## YbCs<sub>2</sub>Cl<sub>4</sub> [I4/mmm, tetragonal], +1.5% biaxial strain in the (001) plane, other dimensions held
DFT (LDA) results
lowest optical phonon at the zone centre (negative if imaginary): 37.30 cm⁻¹